Hg4SSe2Te (C2) by SCAN+rVV10 (remark: doubtful: it includes the strain energy of another functional's geometry) => ΔE relative to the P-4m2 configuration -0.932 meV per atom
ordered Cs0.5K1.5S (No. 72) by vdW-DF-C09 (remark: doubtful: it includes the strain energy of another functional's geometry) => ΔE relative to the P-4m2 configuration -10.42 meV per atom
CuGaS2 (Ima2) by DFT-PBEsol => ΔE relative to the P-4m2 configuration 39.67 meV per atom
In4BiAs2Sb (No. 21), C222 order by DFT-HSE06 (remark: doubtful: it includes the strain energy of another functional's geometry) => ΔE relative to the P-4m2 configuration 0.904 meV per atom